{"compound": "Mo adatom (single) on Mo(110), top layer Mo_3Ni in composition", "method": "transition-state theory on RPBE with r²SCAN+rVV10's prefactor", "remark": "not checked against measurements; the added element's arrangement is assumed", "site-to-site jump frequency per path along the easiest direction at 25 °C [s⁻¹]": 0.0057, "site-to-site jump frequency per path along the easiest direction at 100 °C [s⁻¹]": 5.2, "site-to-site jump frequency per path along the easiest direction at 250 °C [s⁻¹]": 12000, "site-to-site jump frequency per path along the easiest direction at 400 °C [s⁻¹]": 910000}
{"compound": "individual C atom on the (110) surface of W", "method": "transition-state theory on r²SCAN+rVV10", "remark": "this method missed its lab check on barriers", "site-to-site jump frequency per path along the easiest direction at 25 °C [s⁻¹]": 1.2e-06, "site-to-site jump frequency per path along the easiest direction at 100 °C [s⁻¹]": 0.0076, "site-to-site jump frequency per path along the easiest direction at 250 °C [s⁻¹]": 160, "site-to-site jump frequency per path along the easiest direction at 400 °C [s⁻¹]": 40000}
{"compound": "individual Pd atom on the (110) surface of Pt", "method": "transition-state theory on r²SCAN+rVV10 with PBEsol's prefactor", "remark": "this method missed its lab check on barriers; the slab's magnetism may be an artefact", "site-to-site jump frequency per path along the easiest direction at 25 °C [s⁻¹]": 0.74, "site-to-site jump frequency per path along the easiest direction at 100 °C [s⁻¹]": 240, "site-to-site jump frequency per path along the easiest direction at 250 °C [s⁻¹]": 180000, "site-to-site jump frequency per path along the easiest direction at 400 °C [s⁻¹]": 7e+06}
{"compound": "isolated Mo adatom on Co(0001) under 3% biaxial tensile strain", "method": "transition-state theory on RPBE", "remark": "not checked against measurements; functionals disagree on its spin", "site-to-site jump frequency per path along the easiest direction at 25 °C [s⁻¹]": 1.4e+07, "site-to-site jump frequency per path along the easiest direction at 100 °C [s⁻¹]": 1.7e+08, "site-to-site jump frequency per path along the easiest direction at 250 °C [s⁻¹]": 2.9e+09, "site-to-site jump frequency per path along the easiest direction at 400 °C [s⁻¹]": 1.4e+10}
{"compound": "individual N atom on the (100) surface of Fe", "method": "transition-state theory on RPBE", "remark": "the same calculation in r2SCAN+rVV10 missed its lab check on barriers", "site-to-site jump frequency per path along the easiest direction at 25 °C [s⁻¹]": 5.5e-06, "site-to-site jump frequency per path along the easiest direction at 100 °C [s⁻¹]": 0.025, "site-to-site jump frequency per path along the easiest direction at 250 °C [s⁻¹]": 360, "site-to-site jump frequency per path along the easiest direction at 400 °C [s⁻¹]": 73000}
{"compound": "isolated Ni adatom on Cu(111) under 1.5% biaxial tensile strain", "method": "transition-state theory on RPBE with r²SCAN+rVV10's prefactor", "remark": "not checked against measurements; only a scale, as the barrier is under 3 kT", "site-to-site jump frequency per path along the easiest direction at 25 °C [s⁻¹]": 3.7e+11, "site-to-site jump frequency per path along the easiest direction at 100 °C [s⁻¹]": 5.3e+11, "site-to-site jump frequency per path along the easiest direction at 250 °C [s⁻¹]": 7.9e+11, "site-to-site jump frequency per path along the easiest direction at 400 °C [s⁻¹]": 9.9e+11}
{"compound": "Ru adatom (single) on Ru(0001), top layer Ru_3Al in composition", "method": "transition-state theory on r²SCAN+rVV10 with PBEsol's prefactor", "remark": "not checked against measurements; functionals disagree on its spin; the slab's magnetism may be an artefact; the added element's arrangement is assumed", "site-to-site jump frequency per path along the easiest direction at 25 °C [s⁻¹]": 240, "site-to-site jump frequency per path along the easiest direction at 100 °C [s⁻¹]": 26000, "site-to-site jump frequency per path along the easiest direction at 250 °C [s⁻¹]": 5.5e+06, "site-to-site jump frequency per path along the easiest direction at 400 °C [s⁻¹]": 1.1e+08}
{"compound": "a single Pd adatom on monolayer MoS2", "method": "transition-state theory on r²SCAN+rVV10", "remark": "this method missed its lab check on barriers", "site-to-site jump frequency per path along the easiest direction at 25 °C [s⁻¹]": 320000, "site-to-site jump frequency per path along the easiest direction at 100 °C [s⁻¹]": 8.5e+06, "site-to-site jump frequency per path along the easiest direction at 250 °C [s⁻¹]": 3.6e+08, "site-to-site jump frequency per path along the easiest direction at 400 °C [s⁻¹]": 2.9e+09}
{"compound": "isolated Ru adatom on Rh(111) under 1.5% biaxial tensile strain", "method": "transition-state theory on r²SCAN+rVV10 with PBEsol's prefactor", "remark": "not checked against measurements; functionals disagree on its spin; the slab's magnetism may be an artefact", "site-to-site jump frequency per path along the easiest direction at 25 °C [s⁻¹]": 6e+09, "site-to-site jump frequency per path along the easiest direction at 100 °C [s⁻¹]": 2.2e+10, "site-to-site jump frequency per path along the easiest direction at 250 °C [s⁻¹]": 1e+11}
{"compound": "single Ru adatom on bare CoSi2(111), ending in a Si-Co-Si trilayer", "method": "transition-state theory on RPBE with r²SCAN+rVV10's prefactor", "remark": "the same calculation in r2SCAN+rVV10 missed its lab check on barriers; functionals disagree on its spin", "site-to-site jump frequency per path along the easiest direction at 25 °C [s⁻¹]": 1.2e-23, "site-to-site jump frequency per path along the easiest direction at 100 °C [s⁻¹]": 1.8e-16, "site-to-site jump frequency per path along the easiest direction at 250 °C [s⁻¹]": 2.8e-08, "site-to-site jump frequency per path along the easiest direction at 400 °C [s⁻¹]": 0.00099}
{"compound": "single Rh atom adsorbed on graphene", "method": "transition-state theory on PBEsol with r²SCAN+rVV10's prefactor", "remark": "the same calculation in r2SCAN+rVV10 missed its lab check on barriers", "site-to-site jump frequency per path along the easiest direction at 25 °C [s⁻¹]": 1.1e+06, "site-to-site jump frequency per path along the easiest direction at 100 °C [s⁻¹]": 1.9e+07, "site-to-site jump frequency per path along the easiest direction at 250 °C [s⁻¹]": 5e+08, "site-to-site jump frequency per path along the easiest direction at 400 °C [s⁻¹]": 3.1e+09}
{"compound": "individual Ti atom on the (111) surface of Al", "method": "transition-state theory on PBEsol with r²SCAN+rVV10's prefactor", "remark": "the same calculation in r2SCAN+rVV10 missed its lab check on barriers; only a scale, as the barrier is under 3 kT", "site-to-site jump frequency per path along the easiest direction at 400 °C [s⁻¹]": 2.7e+11}
{"compound": "single Mo adatom on Ir(111) covered by one pseudomorphic Pt layer", "method": "transition-state theory on RPBE with r²SCAN+rVV10's prefactor", "remark": "not checked against measurements; functionals disagree on its spin; the added element's arrangement is assumed", "site-to-site jump frequency per path along the easiest direction at 25 °C [s⁻¹]": 6.5e+09, "site-to-site jump frequency per path along the easiest direction at 100 °C [s⁻¹]": 2.1e+10, "site-to-site jump frequency per path along the easiest direction at 250 °C [s⁻¹]": 7.6e+10}
{"compound": "single Zn adatom on the adsorbate-free Ti-terminated TiN(111) face", "method": "transition-state theory on rev-vdW-DF2", "remark": "the same calculation in r2SCAN+rVV10 missed its lab check on barriers; the program warned about an electronic state", "site-to-site jump frequency per path along the easiest direction at 25 °C [s⁻¹]": 1.6e+10, "site-to-site jump frequency per path along the easiest direction at 100 °C [s⁻¹]": 4.2e+10}
{"compound": "individual Pt atom on the (110) surface of Ta", "method": "transition-state theory on RPBE with r²SCAN+rVV10's prefactor", "remark": "the same calculation in r2SCAN+rVV10 missed its lab check on barriers", "site-to-site jump frequency per path along the easiest direction at 25 °C [s⁻¹]": 52, "site-to-site jump frequency per path along the easiest direction at 100 °C [s⁻¹]": 6200, "site-to-site jump frequency per path along the easiest direction at 250 °C [s⁻¹]": 1.4e+06, "site-to-site jump frequency per path along the easiest direction at 400 °C [s⁻¹]": 2.9e+07}
{"compound": "a single Ag adatom on Ag(111) under 3% of biaxial tension", "method": "transition-state theory on RPBE with r²SCAN+rVV10's prefactor", "remark": "not checked against measurements; only a scale, as the barrier is under 3 kT", "site-to-site jump frequency per path along the easiest direction at 25 °C [s⁻¹]": 1.4e+11, "site-to-site jump frequency per path along the easiest direction at 100 °C [s⁻¹]": 2.2e+11, "site-to-site jump frequency per path along the easiest direction at 250 °C [s⁻¹]": 3.7e+11, "site-to-site jump frequency per path along the easiest direction at 400 °C [s⁻¹]": 5e+11}
{"compound": "O_1 on monolayer WSe₂", "method": "transition-state theory on HSE06//r²SCAN+rVV10 with r²SCAN+rVV10's prefactor", "remark": "the same calculation in r2SCAN+rVV10 missed its lab check on barriers; the saddle lies beneath the surface", "site-to-site jump frequency per path along the easiest direction at 25 °C [s⁻¹]": 3.3e-29, "site-to-site jump frequency per path along the easiest direction at 100 °C [s⁻¹]": 7.8e-21, "site-to-site jump frequency per path along the easiest direction at 250 °C [s⁻¹]": 2.8e-11, "site-to-site jump frequency per path along the easiest direction at 400 °C [s⁻¹]": 5.8e-06}
{"compound": "a single Si adatom on bare θ-TaN(0001), ending in Ta", "method": "transition-state theory on r²SCAN+rVV10 with rev-vdW-DF2's prefactor", "remark": "this method missed its lab check on barriers; the slab's magnetism may be an artefact", "site-to-site jump frequency per path along the easiest direction at 25 °C [s⁻¹]": 2.3e+07, "site-to-site jump frequency per path along the easiest direction at 100 °C [s⁻¹]": 2.7e+08, "site-to-site jump frequency per path along the easiest direction at 250 °C [s⁻¹]": 4.5e+09, "site-to-site jump frequency per path along the easiest direction at 400 °C [s⁻¹]": 2.2e+10}
{"compound": "individual Fe atom on the (111) surface of Ni", "method": "transition-state theory on r²SCAN+rVV10 with RPBE's prefactor", "remark": "this method missed its lab check on barriers", "site-to-site jump frequency per path along the easiest direction at 25 °C [s⁻¹]": 4.6e+10, "site-to-site jump frequency per path along the easiest direction at 100 °C [s⁻¹]": 1e+11}
{"compound": "a single Cu adatom on bare TaC(100)", "method": "transition-state theory on r²SCAN+rVV10", "remark": "this method missed its lab check on barriers", "site-to-site jump frequency per path along the easiest direction at 25 °C [s⁻¹]": 4.2e+08, "site-to-site jump frequency per path along the easiest direction at 100 °C [s⁻¹]": 2.2e+09, "site-to-site jump frequency per path along the easiest direction at 250 °C [s⁻¹]": 1.5e+10, "site-to-site jump frequency per path along the easiest direction at 400 °C [s⁻¹]": 4.3e+10}
{"compound": "adsorbed Pt monomer on clean α-Al₂O₃(0001)", "method": "transition-state theory on PBEsol with r²SCAN+rVV10's prefactor", "remark": "the same calculation in r2SCAN+rVV10 missed its lab check on barriers", "site-to-site jump frequency per path along the easiest direction at 25 °C [s⁻¹]": 130, "site-to-site jump frequency per path along the easiest direction at 100 °C [s⁻¹]": 14000, "site-to-site jump frequency per path along the easiest direction at 250 °C [s⁻¹]": 3.3e+06, "site-to-site jump frequency per path along the easiest direction at 400 °C [s⁻¹]": 6.5e+07}